the study of a defect (r2SCAN, against HSE06's band edges) gives an As interstitial defect (As_i) in Cu2CdGeSeS3 in Cm an E_form (mid-gap Fermi level, growth conditions favoring the defect) of 3.03 eV and an interstitial E_f at E_F = E_g/2 (elemental chemical potential) of 2.87 eV.
r2SCAN gives La2In3Sn3 in Pmmm a bulk modulus B of 57 GPa.
r2SCAN predicts that Ag2BeSiS4 in I-4 has a ΔE_f of -0.67 eV per atom.
r2SCAN+rVV10 gives In(SH)S in Pmn21 a V/N of 21.2 Å3/atom.
r2SCAN+D4 predicts that 1T-titanium diselenide has a ΔE_f of -1.31 eV per atom.
r2SCAN gives Ti2MoIr in Fm-3m a V/N of 15.0 Å3/atom.
r2SCAN predicts that HfFe4Ge2 in P42/mnm has a maximum local magnetic moment of 2.58 Bohr magnetons, an absolute spin polarisation at the Fermi level of 20 % and an energy change from FM to the most stable non-FM ordering of 5 meV per magnetic atom.
r2SCAN+D4 predicts that a Bi3SbTe6(001) slab in P21/m has a specific surface energy of 0.22 J/m².
r2SCAN gives a ZrPd4Au4(301) slab in I4/mmm (remark: on (301), S next to Pd and Zr, H to Au, Pd and Zr) a r2SCAN final-state (FS) energy of H2S split into neighbouring adsorbates of -1.81 eV.
r2SCAN predicts that a Fe interstitial defect (Fe_i) in Nb2RuB2 in P4/mnc (remark: with one B atom pushed out of its site, with the framework broken) has a single-atom iron binding energy in the host of -4.61 eV.
r2SCAN predicts that NbMn in Pm-3m has a V/N of 14.2 Å3/atom.
r2SCAN gives Mg3Rh3Ga in I4mm a ρ_calc of 7.02 g/cm^3, a formation energy with respect to competing phases of 27 meV atom⁻¹, an E_coh per atom of 4.04 eV per atom and a total DOS at the Fermi energy of 0.26 per eV per atom.
r2SCAN+rVV10 gives PtSnTe in P213 a surface energy of the most stable (001) termination of 0.653 J/m².
r2SCAN gives the (102) surface of Zr4CuAl in P4/mmm a workfunction of 3.99 eV.
r2SCAN+U gives Ti2V4O9 in P-3c1 a calculated minimum direct band gap of 0.99 eV.
the study of a defect (r2SCAN, against HSE06's band edges) gives Ga replacing Si (Ga_Si) in BeZnSi2As4 in I-4 an E_form (mid-gap Fermi level, growth conditions favoring the defect) of -0.23 eV and a ΔH_f of the defect at E_F = E_VBM + E_g/2 on its energetically preferred site, in its most favorable growth limit of -0.23 eV.